Q: What does transition-state theory on optB88-vdW//r2SCAN+rVV10 give for the reaction O-H* + MoF6 → O-MoF5* + HF on Cu₂O(100) with a bridging OH density of 5.6 nm⁻², as a model of the native oxide on Cu (cell footprint 1.43 nm², gas pressure set to 10 Pa) (remark: r2SCAN+rVV10 missed its lab check on sticking probabilities; a spin crossing wasn't calculated; a structure isn't fully relaxed; an electron probably moves on adsorption; the adsorbed molecule is an ion)?
A: The log10 of the net rate per site in s⁻¹, ignoring competing reactions (150 °C) is 4.0, the log10 of the net rate per site in s⁻¹, ignoring competing reactions (250 °C) is 4.2, the log10 of the net rate per site in s⁻¹, ignoring competing reactions (350 °C) is 4.2 and the log10 of the net rate per site in s⁻¹, ignoring competing reactions (450 °C) is 4.1.

Task: estimate the transition-state theory on HSE06-D3(BJ)//r2SCAN+rVV10 result for (cyclopentadienyl)tris(dimethylamido)zirconium adsorbed on amorphous SiO2 with 4.1 OH per nm² (1.45 nm² cell, gas at 10 Pa) (remark: not checked against measurements; one patch of a glass that a learned potential made; the slab has a lower form).
Answer: log10 of the equilibrium fractional coverage by the intact molecule, ignoring reactions (250 °C) -4.7